First-principles data

Q: What does HSE06 hybrid DFT give for B on Ga's site next to a vacancy of As in zinc-blende GaAs (F-43m) (charge 0, spin 1/2, about Cs symmetry) (remark: this charge is never the stable one)?
A: The summed spin population Σρ(As) is 0.13 electrons, the summed spin population Σρ(B) is 0.61 electrons and the summed spin population Σρ(Ga) is 0.26 electrons.